Simulation summary

Q: What does PBE0-D3(BJ) give for gaseous BF3(CO)?
A: The r(B-F) between the central atom and the ligand is 1.313 Å, the r(B-C) between the central atom and the ligand is 2.788 Å, the intrinsic atomic orbital charge on the central B is 1.03 e and the atoms-in-molecules (AIM) charge of the central B atom is 2.48 e.

Q: What does ωB97X-D3(BJ) give for gaseous BFI (name: fluoroiodoboron)?
A: The B–F interatomic distance is 1.300 Å, the B–I interatomic distance is 2.132 Å and the bond angle ∠(F–B–I) is 123 degrees.

Q: What does B3LYP-D4/C-PCM give for the second transition state in the aqueous cleavage of the B-F bond of [B(OH)3-F]⁻ by water (helped by HF) (3 further explicit waters, etchant at 1 mol/L, dissociative path; at this point: 2 H transfers)?
A: The interatomic distance r(B-F) for the bond to the departing group is 3.980 Å and the imaginary-mode frequency ν_i (magnitude) is 849 cm⁻¹.

Task: estimate the ωB97X-D3(BJ) result for an intermediate minimum on the potential energy surface for the gas-phase ligand exchange ZrF4 + BH3 → ZrHF3 + BH2F (singlet state, old and new bonds both present).
Answer: distance between the B and F atoms that become bonded in the reaction 1.53 Å and MBO(B–F) for the bond formed during the reaction 0.70